First-principles data

Formula; Space group; System; Functional; Remark; Result
alpha-aluminum oxide; R-3c; substitutional carbon on the aluminum site adjacent to an aluminum vacancy defect (CAl–VAl), charge +1, spin 3/2, about C1 symmetry, nucleus: O with 3 Al at 1.87 to 1.94 Å, 9.38 Å from the atom with the most spin, mean of 2 alike; HSE06 hybrid DFT; "a state with opposed spins is lower; the ground state is unsure"; integrated p spin density inside the atomic PAW sphere 0.637 electrons
ZrB2; P6/mmm; Rh on Zr's site; RPBE on r²SCAN geometries; "not checked against measurements; may not be converged with the cell's size"; defect formation energy of dissolved Rh, chemical potentials fixed by bulk Rh and bulk Zr 4.44 eV
a-GaZnO (Ga:Zn = 1:1); -; "Zn atom (bonded to 5 O; 3.57 Å from the defect) at an O vacancy holding one H (charge -1; as H on metal; the missing O was bonded to 1 Ga and 2 Zn; nearest metals Zn at 1.5 Å, Zn at 2.1 Å, Ga at 2.7 Å, Ga at 2.9 Å and Ga at 3.4 Å)"; LAK on r²SCAN geometries; "such values missed their lab check; a learned potential made the glass; metals trap two of the electrons"; C_Q (e²qQ/h) of ⁶⁷Zn -14.5 MHz
the aqueous oxidation of the Si-Si bond of SiH2-Si on an edge of a ten-atom cage cut from silicon and capped with H, as on a (100) face (a cluster model of silicon) by H2O2 with HF; -; 3 further explicit waters, etchant at 1 mol/L, its parts already together, one-step oxidation; ωB97M-V/SMD//B3LYP-D4; this method missed its lab check; "ΔG‡ at 25 °C (maximum rise in G from the reactants or any prior minimum) 123.5 kJ mol⁻¹; base-10 logarithm of the per-bond Eyring rate in s⁻¹ at 25 °C and a pre-associated etchant concentration of 1 mol L⁻¹ -8.8"
interstitial H at the coincidence interface of tetragonal MoSi2(110) with O-terminated α-quartz SiO2(0001); -; one solute atom per 1.59 nm², matched at 9:7 surface cells, rotated by 19°, SiO2 strained by 4.4% and 4%; r2SCAN meta-GGA; "this method missed its lab check; an idealized interface, with no sites tried inside the SiO2; the partner has distorted; the conductor would break within itself first; the fracture surfaces are metastable; the bare oxygen-rich face may have a lower form"; "change in ideal work of separation per segregant atom, Rice-Wang thermodynamic model, segregant on the MoSi2 fracture surface (negative if embrittling) -0.02 eV; change in Griffith work of interfacial separation due to the solute, per unit area, solute on the MoSi2 free surface after cleavage 0.00 J/m^2"
the gas-phase ion-pair formation e⁻ + SeMe(NiPr2) → Se(NiPr2)⁺ + CH3⁻ + e⁻; -; -; B2GP-PLYP-D3(BJ)//ωB97X-D3(BJ); not checked against measurements; thermochemical threshold at 0 K 9.27 eV
a Si dangling bond (backed by two C and one O) near the interface of SiO2 on 3C-SiC(001); -; 0.8 Å into the 3C-SiC from interface 1, total charge 0, reaction: Si• + H2 → Si-H + H; HISS; "one path at one site in one model; may include a change elsewhere in the stack; the reactants have a lower arrangement; the same calculation in HSE06 missed its lab check"; relative energy of the initial state (zero: separated neutral dangling bond and H2 gas molecule) 0.86 eV
2H-aluminum nitride; -; substitutional germanium on the aluminum site adjacent to a nitrogen interstitial (Ge_{Al}–N_{i}), charge +1, spin 1/2, about Cs symmetry, nucleus: N with 1 N at 1.34 Å, 1 Ge at 1.83 Å and 1 Al at 1.88 Å, part of the defect and with the most spin; r²SCAN on HSE06 geometries; in a test radical the isotropic part was over 25% off the all-electron value; "¹⁴N isotropic hyperfine coupling constant 36.2 MHz; ¹⁴N anisotropic hyperfine constant b (A∥ = a + 2b) 29.9 MHz"